Computed values

* amorphous In-Ga oxide (In:Ga = 1:1), Ga atom (bonded to 4 O; 3.92 Å from the defect) at interstitial H (charge -1; as H on metal; nearest metals Ga at 1.5 Å, In at 2.0 Å, In at 2.8 Å, Ga at 3.1 Å and In at 3.5 Å): r²SCAN (remark: such values missed their lab check; a learned potential made the glass; usually not the lowest form at this charge) gallium-71 quadrupolar coupling C_Q 16.4 MHz, quadrupolar asymmetry 0.78
* In-Ga-Zn oxide (amorphous, 1:3:2 metal atomic ratio), Ga atom (bonded to 4 O; 3.69 Å from the defect) at an O vacancy with one H 3.8 Å away (charge -1; as H on metal; the missing O was bonded to 3 Ga; the metals nearest to the vacant site are Ga at 1.4 Å, In at 2.1 Å, Zn at 2.4 Å, Ga at 3.3 Å and Ga at 3.4 Å): LAK on r2SCAN geometries (remark: such values missed their lab check; a learned potential made the glass; metals trap two of the electrons, and in HSE06 such forms are almost never as stable as charge +1; the sign means little, as η is near 1) gallium-71 quadrupolar coupling C_Q -9.8 MHz
* In-Ga-Zn oxide (amorphous, 1:4:1 metal atomic ratio), Ga atom (bonded to 4 O; 3.26 Å from the defect) at an O vacancy holding one H (charge +1; as H on metal; the missing O was bonded to 1 In, 1 Ga and 2 Zn; nearest metals Zn at 1.9 Å, Zn at 1.9 Å, In at 2.2 Å, Ga at 2.5 Å and Ga at 3.6 Å): LAK on r2SCAN geometries (remark: such values missed their lab check; a learned potential made the glass) gallium-71 quadrupolar coupling C_Q -5.8 MHz
* amorphous Ga-Zn-O with Ga:Zn = 1:1, Ga atom (bonded to 4 O; 3.07 Å from the defect) at an O vacancy holding two H (charge 0; as two H on metals; the missing O was bonded to 2 Ga and 1 Zn; nearest metals Ga at 1.8 Å, Zn at 2.0 Å, Zn at 3.0 Å, Zn at 3.1 Å and Ga at 3.2 Å): r²SCAN (remark: such values missed their lab check; a learned potential made the glass; includes a lasting rearrangement of the glass) gallium-71 quadrupolar coupling C_Q 18.0 MHz, quadrupolar asymmetry 0.76
* amorphous Ga-Zn oxide (Ga:Zn = 5:1), Ga atom (bonded to 4 O; 3.90 Å from the defect) at an O vacancy holding one H (charge -1; as H on metal; the missing O was bonded to 3 Ga; nearest metals Ga at 1.5 Å, Ga at 1.5 Å, Ga at 1.8 Å, Ga at 3.3 Å and Ga at 3.5 Å): LAK on r2SCAN geometries (remark: such values missed their lab check; a learned potential made the glass; metals trap two of the electrons) gallium-71 quadrupolar coupling C_Q -13.0 MHz
* amorphous In-Ga-O with In:Ga = 1:2, Ga atom (bonded to 5 O; 3.80 Å from the defect) at interstitial H (charge +1; as a hydroxyl; nearest metals Ga at 2.5 Å, In at 2.9 Å, In at 2.9 Å, Ga at 3.0 Å and Ga at 3.2 Å): r²SCAN (remark: such values missed their lab check; a learned potential made the glass; the structure isn't a minimum in HSE06) gallium-71 quadrupolar coupling C_Q 11.8 MHz, quadrupolar asymmetry 0.65
* In-Ga-Zn oxide (amorphous, 1:2:1 metal atomic ratio), Ga atom (bonded to 4 O at 1.82 to 1.90 Å) (the lower in coupling of 2 such), pristine, quenched model 6: r2SCAN with semicore states (remark: such values missed their lab check; a learned potential made the glass) gallium-71 quadrupolar coupling C_Q 14.9 MHz
* amorphous In-Ga-O with In:Ga = 2:1, Ga atom (bonded to 5 O; 2.54 Å from the defect) at interstitial H (charge -1; as a hydroxyl; nearest metals Ga at 2.5 Å, In at 2.6 Å, In at 2.7 Å, Ga at 2.8 Å and In at 3.5 Å): r²SCAN (remark: such values missed their lab check; a learned potential made the glass; it may ionize in a larger cell; metals trap two of the electrons, and in HSE06 such forms are almost never as stable as charge +1) gallium-71 quadrupolar coupling C_Q -12.3 MHz, quadrupolar asymmetry 0.19
* amorphous Ga-Zn-O with Ga:Zn = 2:1, Ga atom (bonded to 4 O; 3.93 Å from the defect) at an O vacancy holding one H (charge +1; as H on metal; the missing O was bonded to 2 Ga and 2 Zn; nearest metals Zn at 1.9 Å, Ga at 1.9 Å, Zn at 2.4 Å, Ga at 2.4 Å and Zn at 3.4 Å): LAK on r2SCAN geometries (remark: such values missed their lab check; a learned potential made the glass; the sign means little, as η is near 1) gallium-71 quadrupolar coupling C_Q 13.4 MHz
* In-Ga-Zn oxide (amorphous, 3:2:1 metal atomic ratio), Ga atom (bonded to 5 O at 1.91 to 1.98 Å), pristine, quenched model 3: LAK on r2SCAN geometries (remark: such values missed their lab check; a learned potential made the glass) gallium-71 quadrupolar coupling C_Q 25.0 MHz
* amorphous Ga-Zn-O with Ga:Zn = 1:2, Ga atom (neighbours O at 1.79, 1.80, 1.85 and 1.87 Å; nearest metal Zn at 3.21 Å; 2.52 Å from the defect) at interstitial H (charge +1; as a hydroxyl; nearest metals Zn at 2.5 Å, Ga at 2.5 Å, Zn at 2.6 Å, Zn at 2.9 Å and Zn at 3.1 Å): r²SCAN (remark: such values missed their lab check; a learned potential made the glass) gallium-71 quadrupolar coupling C_Q -11.8 MHz, quadrupolar asymmetry 0.87
* Ga2O3 in the amorphous phase, Ga atom (with a share of the trapped electrons; neighbours O at 1.93, 1.99, 2.00 and 2.01 Å; nearest metal Ga at 2.54 Å; 2.54 Å from the defect) at interstitial H (charge -1; as a hydroxyl; nearest metals Ga at 2.4 Å, Ga at 2.5 Å, Ga at 2.7 Å, Ga at 2.7 Å and Ga at 2.8 Å): HSE06 on r2SCAN geometries (remark: such values missed their lab check; a learned potential made the glass; metals trap two of the electrons) gallium-71 quadrupolar coupling C_Q 22.4 MHz, quadrupolar asymmetry 0.72